Simulation summary

Formula & Case & Method & Remark & Result \\
\hline
atomic N adlayer on Ir(100) & surface cell area 1.19 nm² & rev-vdW-DF2 & - & ΔEf per adsorbate at 0.8 nm^-2 vs. N2(g), mean -0.20 eV; ΔEf per adsorbate at 5.0 nm^-2 vs. N2(g), mean -0.24 eV; ΔEf per adsorbate at 6.7 nm^-2 vs. N2(g), mean -0.21 eV \\
an adlayer of CH2CHCH2 on Al-terminated NiAl(100) & 1.0 nm² cell & optB88-vdW//rev-vdW-DF2 & not checked against measurements; a forced packing, past saturation & integral formation energy per adsorbate at 7.0 nm⁻², CH4(g)/H2(g) references 2.54 eV \\
adlayer of Cp on Rh(100) & surface cell area 1.82 nm² & r²SCAN+rVV10//rev-vdW-DF2 & not checked against measurements; at best metastable in rev-vdW-DF2; a forced packing, past saturation & integral formation energy per adsorbate at 4.4 nm⁻², CH4(g)/H2(g) references 5.08 eV \\
an adlayer of CHC on Al/Cu-terminated θ-CuAl2(101) & 1.41 nm² cell & r²SCAN+rVV10//rev-vdW-DF2 & not checked against measurements; the surface itself rearranges & integral formation energy per adsorbate at 5.7 nm⁻², CH4(g)/H2(g) references 3.56 eV; integral formation energy per adsorbate at 8.5 nm⁻², CH4(g)/H2(g) references 3.83 eV; integral formation energy per adsorbate at 12.8 nm⁻², CH4(g)/H2(g) references 4.14 eV \\
an adlayer of atomic N on Al/Cu-terminated η2-CuAl(001) (axes b < c < a) & 1.23 nm² cell & rev-vdW-DF2 & not checked against measurements; the surface itself rearranges; at best metastable in rev-vdW-DF2; may be far too high, as forms that rebuild the surface were set aside & ΔEf per adsorbate at 10.6 nm^-2 vs. N2(g), mean -0.77 eV \\
an adlayer of OH on Al-terminated Ni2Al3(10-11) & 1.21 nm² cell & optB88-vdW//rev-vdW-DF2 & not checked against measurements & integral formation energy per adsorbate at 0.8 nm⁻², H2O(g)/H2(g) references -1.93 eV; integral formation energy per adsorbate at 4.1 nm⁻², H2O(g)/H2(g) references -1.82 eV; integral formation energy per adsorbate at 5.8 nm⁻², H2O(g)/H2(g) references -1.78 eV; integral formation energy per adsorbate at 9.9 nm⁻², H2O(g)/H2(g) references -1.76 eV \\
an adlayer of NH2 on Si/Ti-terminated Ti5Si3(0001) & 1.44 nm² cell & rev-vdW-DF2 & not checked against measurements; the program warned about an electronic state & integral formation energy per adsorbate at 0.7 nm⁻², NH3(g)/H2(g) references -1.58 eV; integral formation energy per adsorbate at 2.8 nm⁻², NH3(g)/H2(g) references -1.35 eV; integral formation energy per adsorbate at 4.2 nm⁻², NH3(g)/H2(g) references -1.09 eV; integral formation energy per adsorbate at 6.9 nm⁻², NH3(g)/H2(g) references -0.81 eV; integral formation energy per adsorbate at 8.3 nm⁻², NH3(g)/H2(g) references -0.71 eV; integral formation energy per adsorbate at 9.7 nm⁻², NH3(g)/H2(g) references -0.59 eV \\
adlayer of CH on the Al-terminated (110) surface of D0₂₃-type ZrAl3 & surface cell area 1.47 nm² & rev-vdW-DF2 & not checked against measurements; the surface itself rearranges & integral formation energy per adsorbate at 10.2 nm⁻², CH4(g)/H2(g) references 1.54 eV \\